At the r2SCAN+rVV10 level, Ta4WTiC6(010) surface (#12) (9.4 Å thick film) shows a workfunction of 3.96 eV.